compound & system & functional & remark & result \\
\hline
splitting of Rh(CH3)(CO)2* into co-products Rh(CO)2* and CH3* on the (100) face of rhodium & - & rev-vdW-DF2 & - & breaking Rh-C bond distance at the TS 2.76 Å; imaginary frequency of the transition state (magnitude, rigid slab) 95 cm-1; Q_ads^TS (Bader, net) -0.45 e; ZPE correction to Ea,fwd -0.02 eV \\
diamond (carbon) & Ge substitutional complexed with a Mg substitutional, in its lowest form at each charge & DD-r2SCAN & - & minimum principal component of the elastic dipole tensor for q = 0 (positive = expansive) 16.2 eV; P2 (q = 0), elastic dipole tensor eigenvalue with P1 ≤ P2 ≤ P3 (positive for expansion) 68.1 eV; maximum eigenvalue of the elastic dipole tensor Pij for q = 0 (positive = expansive) 68.1 eV \\
reaction Ni(CH3NC(CH3)NCH2)(Me-amd)* → Ni(Me-amd)* + CH3NC(CH3)NCH2* on Al-terminated Ni2Al3(10-11) & Me-amd: N,N'-dimethylacetamidinate & harmonic transition-state theory on optB88-vdW//rev-vdW-DF2 & the same calculation in rev-vdW-DF2 missed its lab check on barriers & decadic logarithm of the forward rate coefficient in s⁻¹ at 200 °C 4.4; decadic logarithm of the forward rate coefficient in s⁻¹ at 300 °C 6.1; decadic logarithm of the forward rate coefficient in s⁻¹ at 400 °C 7.3; log10 of the reverse rate constant in s⁻¹ at 300 °C, per site at unit coverages -0.2 \\
individual Y atom on the (111) surface of Ir & - & transition-state theory on r2SCAN+rVV10 & this method missed its lab check on barriers & hopping rate per path in the easiest direction at 25 °C 1.3e+08 s⁻¹; hopping rate per path in the easiest direction at 100 °C 8.8e+08 s⁻¹; hopping rate per path in the easiest direction at 250 °C 8.1e+09 s⁻¹; hopping rate per path in the easiest direction at 400 °C 2.8e+10 s⁻¹ \\